Calculated properties

DD-PBE0 on HSE06 geometries gives an Ag–vacancy defect pair (AgZn–VO) in wurtzite zinc(II) oxide (charge 0, spin 1/2, about Cs symmetry, nucleus: Zn with 3 O at 1.94 to 1.95 Å, 2.77 Å from the atom with the most spin, mean of 2 alike) (remark: this charge is never the stable one; the isotropic part lacks core polarization) an isotropic ⁶⁷Zn hyperfine coupling a of 70.3 MHz and an axial ⁶⁷Zn hyperfine coupling b (A∥ = a + 2b) of 6.48 MHz.